First-principles data

PET-OMat-S (machine-learned potential) predicts that hexagonal NiAgPd3Al (space group P-6m2) has a lowest optical phonon at the zone centre (negative if imaginary) of -72.33 cm⁻¹.
PET-MAD-S 1.6 (machine-learned potential) gives cubic CdSb2 (space group Pa-3) a lowest optical phonon at the zone centre (negative if imaginary) of 21.64 cm⁻¹.